Calculations on monoclinic CoHfCl₆ (space group C2/c) with r²SCAN+U+rVV10 yield a hole DOS mass mdh of 15 m₀, an effective DOS Nv (T = 300 K) of 1.4e+21 per cm³ and a ΔE to next VB (same spin) of 0.00 eV. With r²SCAN+rVV10, we obtain for monoclinic YInI₆ (space group C2) a hole DOS mass mdh of 1.7 m₀, an effective DOS Nv (T = 300 K) of 5.7e+19 per cm³ and an energy separation between the two highest valence bands of 0.04 eV. Calculations on monoclinic AgAsS₂ (space group P2₁/c) with r²SCAN+rVV10 yield a hole DOS mass mdh of 1.2 m₀, an effective DOS Nv (T = 300 K) of 3.2e+19 per cm³ and an energy separation between the two highest valence bands of 0.45 eV. With r²SCAN+U+rVV10, we obtain for monoclinic C₄H₆NiO₆ (space group P2₁/c) a hole DOS mass mdh of 4.4 m₀, an effective DOS Nv (T = 300 K) of 2.3e+20 per cm³ and a ΔE to next VB (same spin) of 0.16 eV.